DFT results

crystal, symmetry, case, functional, remark, result
Ba3Mn2WO9, P-3m1, "neutral Li interstitial, 30-atom cell", PBEsol+DMFT, -, max. long-lived d moment (PM state) 4.538 μB; largest instantaneous d-shell magnetic moment 4.593 μB
tetragonal FePd₂Au(110) surface, #123, 7.8 Å thick layer, PBEsol+DMFT, -, max. long-lived d moment (PM state) 3.008 μB; largest instantaneous d-shell magnetic moment 3.105 μB
TiPdIn, P-62m, -, PBEsol+DMFT, -, max. long-lived d moment (PM state) 0.416 μB; largest instantaneous d-shell magnetic moment 1.687 μB; mass enhancement factor 1.463
chalcopyrite copper aluminum disulfide, -, "titanium replacing copper, substituted fraction x = 1/8", PBEsol+DMFT, -, max. long-lived d moment (PM state) 2.588 μB; largest instantaneous d-shell magnetic moment 2.737 μB
tetragonal Cd₂SnSe₄, #82, "chromium replacing tin, substituted fraction x = 1/5", PBEsol+DMFT, -, max. long-lived d moment (PM state) 2.319 μB; largest instantaneous d-shell magnetic moment 2.737 μB
rhombohedral FePtNi₅, #160, -, PBEsol+DMFT, -, max. long-lived d moment (PM state) 2.145 μB; largest instantaneous d-shell magnetic moment 2.548 μB
TiAu2, I4/mmm, "Al substituting for Au, 1 in 18", PBEsol+DMFT, -, max. long-lived d moment (PM state) 0.534 μB; largest instantaneous d-shell magnetic moment 1.711 μB
orthorhombic MgCrGaS₄, #74, "bromine replacing sulfur (next to 1 Cr, 2 Ga and 1 Mg), substituted fraction x = 1/16", PBEsol+DMFT, -, max. long-lived d moment (PM state) 3.924 μB; largest instantaneous d-shell magnetic moment 4.033 μB
TiHg, -, "(101) film, about 14 Å thick, with cadmium in place of the outermost mercury", PBEsol+DMFT, -, max. long-lived d moment (PM state) 0.922 μB; largest instantaneous d-shell magnetic moment 1.937 μB; mass enhancement factor 1.701
Ta6Mo, I4/mmm, -, PBEsol+DMFT, -, max. long-lived d moment (PM state) 0.098 μB; largest instantaneous d-shell magnetic moment 1.725 μB; mass enhancement factor 1.015
ScTiNi2, P4/mmm, "Pt substituting for Ni, 25% Pt", PBEsol+DMFT, -, max. long-lived d moment (PM state) 0.140 μB; largest instantaneous d-shell magnetic moment 1.620 μB
trigonal Co₃Ni₅Cu₂, #156, -, PBEsol+DMFT, -, max. long-lived d moment (PM state) 1.008 μB; largest instantaneous d-shell magnetic moment 1.680 μB
CrZrCN, R3m, "Hf substituting for Zr, 14.3% Hf", PBEsol+DMFT, not the ground state, max. long-lived d moment (PM state) 2.602 μB; largest instantaneous d-shell magnetic moment 2.957 μB
wolframite-type nickel molybdate, #13, "copper replacing molybdenum, substituted fraction x = 1/4", PBEsol+DMFT, not the ground state, max. long-lived d moment (PM state) 1.615 μB; largest instantaneous d-shell magnetic moment 1.749 μB
tetragonal NbAuAl(110) surface, #107, 8.4 Å thick layer, PBEsol+DMFT, -, max. long-lived d moment (PM state) 0.325 μB; largest instantaneous d-shell magnetic moment 1.824 μB; mass enhancement factor 1.190
tetragonal TiAgAl₂, #123, "neutral titanium on the silver site, periodic cell with 32 atoms", PBEsol+DMFT, -, max. long-lived d moment (PM state) 0.616 μB; largest instantaneous d-shell magnetic moment 1.764 μB